Calculated properties

Q: What does r2SCAN give for NaYO2 [P63/mmc, #194] (-1% uniaxial strain along [11-20])?
A: The a is 3.390 Å, the unit cell dimension c is 11.27 Å, the crystallographic density Dx is 4.289 g/cm^3, the average nearest-neighbor distance is 2.341 Å, the shortest bond length from O to its first coordination sphere is 2.277 Å and the distance from O to its farthest first-shell neighbor is 2.572 Å.

Q: What does r2SCAN give for LaZr2Ir2 [I4/mmm] (on the lattice of LaTa2Ir2)?
A: The near-Fermi-level density of states (DOS, window half-width ≈ 0.2 eV) is 0.639 states/eV per atom, the direction-averaged Drude plasma frequency is 3.827 eV, the intraband plasma frequency ωp (E ∥ ab) is 4.094 eV, the Drude plasma frequency for light polarized along c is 3.229 eV, the ρ0λ averaged over transport directions is 15.45 10⁻¹⁶ Ω m² and the ρλ perpendicular to the c-axis is 13.92 10⁻¹⁶ Ω m².